Simulation summary

Formula	Space group	Case	Functional	Remark	Result
zircon-type O4SiZr	-	Bi replacing Zr	DFT (r2SCAN)	-	unpaired electrons (charge +1) 0.0; unpaired electrons (charge 0) 1; unpaired electrons (charge -1) 0.0; local moment on the Bi atom (charge 0, in its PAW sphere) 0.22 μB
ordered Sc0.125Al0.875N	Cm, #8	Ru at an interstitial site, alloy with ordered site occupancies	DFT (r2SCAN)	the spin is unsure; a lower state may be missing	unpaired electrons (charge +3) 1; unpaired electrons (charge +2) 0.0; unpaired electrons (charge +1) 1; unpaired electrons (charge 0) 2; unpaired electrons (charge -1) 1; unpaired electrons (charge -2) 0.0
zinc-blende BP	F-43m	Ta on B's site	DFT (r2SCAN)	the spin is unsure	unpaired electrons (charge +2) 0.0; unpaired electrons (charge +1) 1; unpaired electrons (charge 0) 2; local moment on the Ta atom (charge +1, in its PAW sphere) 0.43 μB; local moment on the Ta atom (charge 0, in its PAW sphere) 1.03 μB
alpha-OSn	P4/nmm, #129	Cr replacing Sn	r2SCAN+rVV10	-	unpaired electrons (charge 0) 4; local moment on the Cr atom (charge 0, in its PAW sphere) 3.19 μB
anatase (O2Ti)	-	Fe replacing Ti	DFT (r2SCAN)	-	unpaired electrons (charge +1) 3; unpaired electrons (charge 0) 4; unpaired electrons (charge -1) 5; unpaired electrons (charge -2) 4; local moment on the Fe atom (charge +1, in its PAW sphere) 2.51 μB; local moment on the Fe atom (charge 0, in its PAW sphere) 3.34 μB
sellaite (F2Mg)	-	Cl at an interstitial site	DFT (r2SCAN)	the spin is unsure; a lower state may be missing	unpaired electrons (charge +1) 0.0; unpaired electrons (charge -1) 0.0
CN4Si2	Aea2, #41	B at an interstitial site	DFT (r2SCAN)	the spin is unsure; a lower state may be missing	unpaired electrons (charge +3) 0.0; unpaired electrons (charge +1) 0.0; unpaired electrons (charge 0) 1; unpaired electrons (charge -1) 0.0; unpaired electrons (charge -2) 1; unpaired electrons (charge -3) 0.0
2H-S2W	-	Ti replacing W	r2SCAN+rVV10	the spin is unsure	unpaired electrons (charge 0) 0.0; unpaired electrons (charge -1) 1; unpaired electrons (charge -2) 0.0; local moment on the Ti atom (charge -1, in its PAW sphere) 0.13 μB
gallium arsenide GaAs	-	P at an interstitial site	DFT (r2SCAN)	the spin is unsure; a lower state may be missing	unpaired electrons (charge +1) 0.0; unpaired electrons (charge 0) 1; unpaired electrons (charge -1) 0.0; local moment on the P atom (charge 0, in its PAW sphere) 0.15 μB
aluminum arsenide AlAs	-	P replacing Al	DFT (r2SCAN)	-	unpaired electrons (charge +2) 0.0; unpaired electrons (charge +1) 1; unpaired electrons (charge 0) 0.0; unpaired electrons (charge -1) 1; local moment on the P atom (charge +1, in its PAW sphere) 0.12 μB; local moment on the P atom (charge -1, in its PAW sphere) 0.22 μB
zincblende CdS	-	Sn replacing Cd	DFT (r2SCAN)	-	unpaired electrons (charge +2) 0.0; unpaired electrons (charge +1) 1; unpaired electrons (charge 0) 0.0
diamond-cubic Ge	Fd-3m	Mo on Ge's site	DFT (r2SCAN)	the spin is unsure	unpaired electrons (charge 0) 2; local moment on the Mo atom (charge 0, in its PAW sphere) 1.77 μB
cubic Y2O3	Ia-3	interstitial W	DFT (r2SCAN)	the spin is unsure; a lower state may be missing	unpaired electrons (charge +6) 0.0; unpaired electrons (charge +5) 1; unpaired electrons (charge +4) 2; unpaired electrons (charge +3) 3; unpaired electrons (charge +2) 2; unpaired electrons (charge +1) 1
tetragonal O3PbTi	-	Ge replacing Pb	DFT (r2SCAN)	-	unpaired electrons (charge +2) 0.0; unpaired electrons (charge +1) 1; unpaired electrons (charge 0) 0.0; local moment on the Ge atom (charge +1, in its PAW sphere) 0.37 μB
trigonal LiNbO3	-	C at an interstitial site	DFT (r2SCAN)	the spin is unsure; a lower state may be missing	unpaired electrons (charge +4) 0.0; unpaired electrons (charge +3) 1; unpaired electrons (charge +2) 0.0; unpaired electrons (charge 0) 0.0
ZnInGaO4	R3m	Bi on Zn's site	DFT (r2SCAN)	-	unpaired electrons (charge +3) 0.0; unpaired electrons (charge +2) 1; unpaired electrons (charge +1) 0.0; local moment on the Bi atom (charge +2, in its PAW sphere) 0.09 μB
α-Al2O3	-	Mo at an interstitial site	DFT (r2SCAN)	the spin is unsure; a lower state may be missing; the guest may have taken a host atom's site	unpaired electrons (charge +5) 1; unpaired electrons (charge +4) 2; unpaired electrons (charge +3) 3; local moment on the Mo atom (charge +5, in its PAW sphere) 0.84 μB; local moment on the Mo atom (charge +4, in its PAW sphere) 1.68 μB; local moment on the Mo atom (charge +3, in its PAW sphere) 2.52 μB
YAl3N4	Cm	interstitial B, an ordered alloy	DFT (r2SCAN)	the spin is unsure; a lower state may be missing	unpaired electrons (charge +1) 0.0; unpaired electrons (charge 0) 1; unpaired electrons (charge -1) 0.0; unpaired electrons (charge -2) 1; local moment on the B atom (charge 0, in its PAW sphere) 0.16 μB; local moment on the B atom (charge -2, in its PAW sphere) 0.14 μB
α-N4Si3	P31c, #159	Sb replacing Si, Wyckoff position 6c, coordinated by 4 N at an average distance of 1.74 Å	DFT (r2SCAN)	-	unpaired electrons (charge +1) 0.0; unpaired electrons (charge -1) 0.0; unpaired electrons (charge -2) 1; unpaired electrons (charge -3) 0.0; local moment on the Sb atom (charge -2, in its PAW sphere) 0.24 μB
HfSiO4	I41/amd	interstitial Mo	DFT (r2SCAN)	the spin is unsure; a lower state may be missing	unpaired electrons (charge +6) 0.0; unpaired electrons (charge +5) 1; unpaired electrons (charge +3) 3; unpaired electrons (charge +2) 2; unpaired electrons (charge +1) 1; unpaired electrons (charge 0) 0.0
ceria (CeO2)	Fm-3m	interstitial Ru	DFT (r2SCAN)	the spin is unsure; a lower state may be missing	unpaired electrons (charge +4) 0.0; unpaired electrons (charge +3) 1; unpaired electrons (charge +2) 0.0; local moment on the Ru atom (charge +3, in its PAW sphere) 0.76 μB
molybdenite (MoS2)	P63/mmc, #194	H replacing S	r2SCAN+rVV10	the spin is unsure	unpaired electrons (charge +1) 0.0; unpaired electrons (charge 0) 1; unpaired electrons (charge -1) 2; local moment on the H atom (charge 0, in its PAW sphere) -0.01 μB; local moment on the H atom (charge -1, in its PAW sphere) -0.02 μB
InAl7N8	Cm	Sb on Al's site, an ordered alloy, on the 2a site with 4 N neighbours at a mean 1.91 Å	DFT (r2SCAN)	-	unpaired electrons (charge +2) 0.0; unpaired electrons (charge +1) 1; unpaired electrons (charge 0) 0.0; unpaired electrons (charge -1) 1; local moment on the Sb atom (charge +1, in its PAW sphere) 0.15 μB; local moment on the Sb atom (charge -1, in its PAW sphere) 0.23 μB
indium nitride InN	-	Ni replacing In	DFT (r2SCAN)	-	unpaired electrons (charge +3) 0.0; unpaired electrons (charge 0) 3; local moment on the Ni atom (charge 0, in its PAW sphere) 1.76 μB